In experiments on unstrained CaF2 (Fm-3m), the electronic permittivity is 2.04 and the refractive index is 1.43 (typical value). Calculations on fluorite CaF2 (+1.12% shear strain between [110] and [001]) with GGA-PBEsol yield a lowest q = 0 optical phonon frequency ν_opt (minus sign if imaginary) of 243.6 cm-1, an average ε∞ of 2.324 and an orientationally averaged refractive index in the long-wavelength limit of 1.524.
Calculations on Zr2TiNiSi4 [Pm] with PET-OMat-S (machine-learned potential) yield a lowest q = 0 optical phonon frequency ν_opt (minus sign if imaginary) of 128.5 cm-1.
Calculations on GdTeSe2O [P4/nmm] (+1.2% shear strain between [100] and [001]) with GGA-PBEsol yield a lowest q = 0 optical phonon frequency ν_opt (minus sign if imaginary) of 35.27 cm-1.
Calculations on Ti2AgH2 [I4/mmm] with HSE yield a lowest q = 0 optical phonon frequency ν_opt (minus sign if imaginary) of 125.3 cm-1.
With r²SCAN+D3(BJ), we obtain for PbCl4 [C2/c] (at 3 GPa) a lowest q = 0 optical phonon frequency ν_opt (minus sign if imaginary) of 38.73 cm-1.
With DFT-LDA, we obtain for LiBiF6 [P312] a lowest q = 0 optical phonon frequency ν_opt (minus sign if imaginary) of 114.6 cm-1.
With GGA-PBEsol, we obtain for ordered Zr0.25Ti0.75Si0.5Ge0.5 [Pm] a lowest q = 0 optical phonon frequency ν_opt (minus sign if imaginary) of 123.0 cm-1, a λe-ph of 0.146 and an electron mean free path λ (300 K) of 13.86 nm.
Calculations on L12 CrNi3 (+1% uniaxial strain along [001]) with SevenNet-l3i5 (machine-learned potential) yield a lowest q = 0 optical phonon frequency ν_opt (minus sign if imaginary) of 162.4 cm-1.
Calculations on MnIr2Al3 [P4/mmm] with r²SCAN (remark: doubtful) yield a lowest q = 0 optical phonon frequency ν_opt (minus sign if imaginary) of 92.19 cm-1.
With HSE12s+SOC, we obtain for fluorite-type PtSn2 a lowest q = 0 optical phonon frequency ν_opt (minus sign if imaginary) of 133.6 cm-1.
Calculations on VCrIr3Fe3 [P-6m2] with r²SCAN (remark: doubtful) yield a lowest q = 0 optical phonon frequency ν_opt (minus sign if imaginary) of 96.58 cm-1.
Calculations on OsRuP4 [P2/m] with PET-MAD-S 1.6 (machine-learned potential) yield a lowest q = 0 optical phonon frequency ν_opt (minus sign if imaginary) of 155.5 cm-1, an average κL at 300 K of 24.12 W/(m·K) and an isotopically pure lattice thermal conductivity κ_pure at 300 K, averaged over x, y and z of 24.93 W/(m·K).
With r²SCAN, we obtain for Cu3In3SiSe8 [P-4] a lowest q = 0 optical phonon frequency ν_opt (minus sign if imaginary) of 51.26 cm-1.
Calculations on Cr3MnAl2 [P4mm] (on the lattice of Cr3MnGa2) with MACE-MPA-0 (machine-learned potential) yield a lowest q = 0 optical phonon frequency ν_opt (minus sign if imaginary) of 126.0 cm-1.
With PET-OMAD-S (machine-learned potential), we obtain for Mg4Pt3AuGa2 [C2] a lowest q = 0 optical phonon frequency ν_opt (minus sign if imaginary) of 48.86 cm-1.
With MACE-MPA-0 (machine-learned potential), we obtain for CuCoZnGa [F-43m] a lowest q = 0 optical phonon frequency ν_opt (minus sign if imaginary) of 141.9 cm-1.
With PET-MAD-S 1.6 (machine-learned potential), we obtain for In2GaAsPSb [Cm] (+2.25% shear strain between [100] and [010]) a lowest q = 0 optical phonon frequency ν_opt (minus sign if imaginary) of 54.43 cm-1.
Calculations on TiIn3 [I4/mmm] with DFT-LDA yield a lowest q = 0 optical phonon frequency ν_opt (minus sign if imaginary) of 81.99 cm-1.
With PET-MAD-S 1.6 (machine-learned potential), we obtain for FrKCl2 [R-3m] a lowest q = 0 optical phonon frequency ν_opt (minus sign if imaginary) of 46.31 cm-1.
Calculations on InGa6As5Sb2 [Imm2] (at 4.5 GPa) with r²SCAN yield a lowest q = 0 optical phonon frequency ν_opt (minus sign if imaginary) of 28.18 cm-1.
With GGA-PBEsol, we obtain for MoPt2 [Immm] (-2% uniaxial strain along [010]) a lowest q = 0 optical phonon frequency ν_opt (minus sign if imaginary) of 115.9 cm-1.
Calculations on CaCuF6 [R-3] (+0.8% biaxial strain in the (0001) plane) with GGA-PBEsol yield a lowest q = 0 optical phonon frequency ν_opt (minus sign if imaginary) of 102.2 cm-1.
Calculations on LaRuP [P4/nmm] with GGA-PBEsol yield a lowest q = 0 optical phonon frequency ν_opt (minus sign if imaginary) of 104.1 cm-1.
Calculations on Pb3HgSe3Te [R3m] with GGA-PBEsol yield a lowest q = 0 optical phonon frequency ν_opt (minus sign if imaginary) of 38.80 cm-1.